Computed values

## (0001) D024 TiPd3 surface, thickness t = 4.5 Å
DFT (PBE) results
E_vac − EF: 5.0 eV

## WMoTe3S, 2D sheet
optB88-vdW results
remark: doubtful
E_vac − EF: 4.4 eV

## HfTe5 (hafnium pentatelluride) (Cmcm, no. 63), 2D sheet, layer count 2
r²SCAN+D3(BJ) results
E_vac − EF: 4.4 eV

## CoAl6, (001)-oriented film, around 13 angstroms thick, outermost aluminum swapped out for copper
DFT (PBE) results
E_vac − EF: 4.5 eV

## LiFeAs (lithium iron arsenide) (P4/nmm, no. 129), (100) face, thickness t = 7.6 Å
r2SCAN meta-GGA results
remark: doubtful
E_vac − EF: 4.2 eV

## LuN (lutetium(III) nitride), (001)-oriented film, around 10 angstroms thick, outermost lutetium swapped out for lanthanum
r2SCAN meta-GGA results
E_vac − EF: 1.7 eV

## CuAl3 (C2/m), (010) surface, 7.0 Å film
DFT (PBEsol) results
E_vac − EF: 4.2 eV

## HfTaS2Te2 (P2/m, no. 10), 2D sheet, layer count 3
r²SCAN+rVV10 results
E_vac − EF: 4.7 eV

## (0001) dhcp aluminium surface (P63/mmc, no. 194), thickness t = 16.6 Å
DFT (PBE) results
E_vac − EF: 4.1 eV
lab value: Al (phase not stated): work function 4.2 eV (average over surfaces)

## (010) SnSi2CGe2 surface (Imm2, no. 44), thickness t = 3.8 Å
DFT (PBEsol) results
E_vac − EF: 4.6 eV

## (010) ordered NiGe0.5Si0.5 surface (Pmc21, no. 26), thickness t = 16.9 Å
DFT (PBE) results
E_vac − EF: 4.4 eV

## (0001) Cu2ZrP2 surface (P-3m1, no. 164), thickness t = 6.1 Å
vdW-DF-C09 results
E_vac − EF: 4.5 eV